Simulation summary

Be₂InAsTe₂ (No. 9) by r2SCAN+rVV10 -> mean atomic volume 24.1 Å^3/atom